As1 Cu1 Ti1 [No. 62]; r²SCAN; net magnetization 0.0 μB per atom
SiO(SO4) [I212121]; HSE06; net magnetization 0.0 μB per atom